Task: estimate the GGA-PBEsol result for the W3GeSi5 (010) surface (space group #8) (9.1-Å-thick slab).
Answer: specific surface energy 2.41 J/m2

Task: estimate the GGA-PBEsol result for the Ru3Ir (100) surface (space group #44) (5.4-Å-thick slab).
Answer: specific surface energy 3.81 J/m2

Q: What does PBEsol+D4 give for the ordered Zn0.5Cd0.5O (110) surface (space group #123) (4.6-Å-thick slab)?
A: The specific surface energy is 0.81 J/m2.

Q: What does DFT-LDA give for the HgZnSeTe (11-20) surface (space group #156) (8.5-Å-thick slab)?
A: The specific surface energy is 0.24 J/m2.

Task: estimate the DFT-LDA result for the VCrH (010) surface (space group #8) (5.8-Å-thick slab) (remark: doubtful: it includes the strain energy of another functional's geometry).
Answer: specific surface energy 3.03 J/m2

Q: What does PET-OMat-S (machine-learned potential) give for the elpasolite Cs2KScCl6 (110) surface (11.7-Å-thick slab)?
A: The specific surface energy is 0.16 J/m2.

Q: What does GGA-PBEsol give for the (10-10) surface of PtPb (space group P63/mmc) (7.5 Å film)?
A: The specific surface energy is 0.84 J/m2.

Task: estimate the DFT-LDA result for the Na2Au (101) surface (space group #140) (6.5-Å-thick slab).
Answer: specific surface energy 0.48 J/m2